Formula & Case & Method & ρλ figure of merit for basal-plane transport [10⁻¹⁶ Ω m²] & c-axis resistivity scaling figure of merit (ρ0λ) [10⁻¹⁶ Ω m²] & Total energy per atom referenced to zero strain [meV/atom] & Half-trace of the in-plane stress tensor (compression negative) [GPa] \\
\hline
rock-salt niobium monocarbide & +3% biaxial strain in the (001) plane, other dimensions held & r2SCAN & 7.486 & 7.257 & 45.96 & 20.11 \\